Simulation summary

Crystal; Symmetry; Theory; Result
LaMn2AlGaC; P4mm; PBEsol+SOC; magnetization M 0.31 μ_B/atom
KLaTe2; R-3m; rev-vdW-DF2; formation energy from the elements -1.50 eV atom⁻¹